GGA-PBEsol gives ZnHfSb (P4/nmm) a bulk modulus B of 90 GPa.
SevenNet-0 (machine-learned potential) gives B1 Ru3 Zr1 (Pm-3m) a bulk modulus B of 238 GPa.
GGA-PBEsol gives Ba1 La1 Zn4 (P6/mmm) a bulk modulus B of 41 GPa.
PET-OMat-S (machine-learned potential) predicts that Rh1 V2 W1 (P4/mmm) has a bulk modulus B of 219 GPa.
GGA-PBEsol gives Ga2 Se5 (I4/m) a bulk modulus B of 26 GPa.
PET-MAD-S 1.6 (machine-learned potential) predicts that Hf3 Rh2 Zr1 (P4/mmm) has a bulk modulus B of 114 GPa.
HSE gives Ge3 Rh1 Y1 (I4mm) a bulk modulus B of 112 GPa.
GGA-PBEsol gives Ba4 Bi5 Zn1 (C2/m) a bulk modulus B of 34 GPa.
GGA-PBEsol gives Y2PtPd (Fm-3m) a bulk modulus B of 112 GPa.
GGA-PBEsol gives Cu2 Mg1 Sr1 (R3m) a bulk modulus B of 39 GPa.
HSE gives Au3 Ge1 Sr2 (R-3m) a bulk modulus B of 65 GPa.
GGA-PBEsol gives BaSrZnGa (R3m) a bulk modulus B of 15 GPa.
GGA-PBEsol predicts that Be2 Cd3 Te6 Zn1 (P1) has a bulk modulus B of 48 GPa.
GGA-PBEsol predicts that Au1 Ga1 La1 Zn2 (I4mm) has a bulk modulus B of 91 GPa.
HISS predicts that Co1 Ni1 Si2 Zr1 (I-4m2) has a bulk modulus B of 177 GPa.
PET-OMat-S (machine-learned potential) predicts that Cd1 Se2 Te3 Zn4 (R3m) has a bulk modulus B of 44 GPa.
GGA-PBEsol predicts that Nb5 Ta1 (Cmmm) has a bulk modulus B of 187 GPa.
MACE-MPA-0 (machine-learned potential) gives Br1 Cl2 Cs2 Cu2 I1 (Amm2) a bulk modulus B of 15 GPa.
GAM gives Li3AsO4 (I-42m) a bulk modulus B of 63 GPa.
rVV10 gives Sn2PtS6 (P-31m) a bulk modulus B of 38 GPa.
GGA-PBEsol gives C1 Hf1 In1 Nb1 (P-3m1) a bulk modulus B of 156 GPa.
GGA-PBEsol predicts that Ge2 Pb1 Si1 (C2/m) has a bulk modulus B of 55 GPa.
GGA-PBEsol gives Mg3ZnSe2Te2 (R3m) a bulk modulus B of 44 GPa.
GGA-PBEsol gives Br4 F4 K1 Rb3 (Amm2) a bulk modulus B of 22 GPa.
MACE-MPA-0 (machine-learned potential) gives Pb3SnTi2O9 (P4mm) a bulk modulus B of 69 GPa.
MACE-MPA-0 (machine-learned potential) predicts that MgAl2SnO6 (R3) has a bulk modulus B of 178 GPa.
PET-MAD-S 1.6 (machine-learned potential) predicts that Cl6 Cs2 Ge1 Mg1 (Fm-3m) has a bulk modulus B of 31 GPa.
r²SCAN predicts that alpha-CdP<sub>2</sub> has a bulk modulus B of 63 GPa.
HSE predicts that Al3 Cu1 Pd2 (P-3m1) has a bulk modulus B of 152 GPa.
EAM (force field) predicts that Co1 Fe3 Ni2 (P4/mmm) has a bulk modulus B of 140 GPa.
MACE-MPA-0 (machine-learned potential) predicts that Pt1 Sr2 Zn3 (R-3m) has a bulk modulus B of 52 GPa.
GGA-PBEsol gives CsAu3Te2 (P-3m1) a bulk modulus B of 12 GPa.